First-principles data

Meep, on r²SCAN+D4 predicts that TaAlSi [Cmcm] has a wire-grid extinction ratio (ER) at λ = 365 nm of 52.8 dB and a wire-grid polarizer transmittance at 365 nm of 58 %.

Meep, on r²SCAN gives γ-magnesium silver antimonide a wire-grid extinction ratio (ER) at λ = 365 nm of 39.3 dB and a wire-grid polarizer transmittance at 365 nm of 67 %.

Meep, on r²SCAN gives PbU2O2 [I4/mmm] a wire-grid extinction ratio (ER) at λ = 365 nm of 15.3 dB and a wire-grid polarizer transmittance at 365 nm of 64 %.

Meep, on r²SCAN predicts that HgGe5Si2As2 [I-4m2] has a wire-grid extinction ratio (ER) at λ = 365 nm of 45.5 dB and a wire-grid polarizer transmittance at 365 nm of 57 %.

Meep, on r²SCAN with the gap of HSE06 gives HfZrOsPdSb2 [Pmm2] a wire-grid extinction ratio (ER) at λ = 365 nm of 51.3 dB and a wire-grid polarizer transmittance at 365 nm of 59 %.

Meep, on r²SCAN gives NaBa3Pd3Si20 [Pm-3n] a wire-grid extinction ratio (ER) at λ = 365 nm of 36.2 dB and a wire-grid polarizer transmittance at 365 nm of 64 %.

Meep, on r²SCAN predicts that Sc2RuIr [Fm-3m] has a wire-grid extinction ratio (ER) at λ = 365 nm of 32.9 dB and a wire-grid polarizer transmittance at 365 nm of 64 %.

Meep, on r²SCAN with the gap of HSE06 predicts that Bi2SnS4 [Pnma] has a wire-grid extinction ratio (ER) at λ = 365 nm of 50.3 dB and a wire-grid polarizer transmittance at 365 nm of 57 %.

Meep, on r²SCAN predicts that Re2C [P63/mmc] has a wire-grid extinction ratio (ER) at λ = 365 nm of 55.6 dB and a wire-grid polarizer transmittance at 365 nm of 56 %.

Meep, on r²SCAN gives LaCo2B2 [I4/mmm] (gap: HSE06, wavelength: 365, period: 100, width: 30, height: 150) a wire-grid extinction ratio (ER) at λ = 365 nm of 28.0 dB and a wire-grid polarizer transmittance at 365 nm of 65 %.

Meep, on r²SCAN with the gap of HSE06 predicts that HgGe5Si2SbAs [P3m1] has a wire-grid extinction ratio (ER) at λ = 365 nm of 44.5 dB and a wire-grid polarizer transmittance at 365 nm of 57 %.

Meep, on r²SCAN+U with the gap of HSE06 gives Cu2CdO4 [P42/mmc] a wire-grid extinction ratio (ER) at λ = 365 nm of 16.1 dB and a wire-grid polarizer transmittance at 365 nm of 74 %.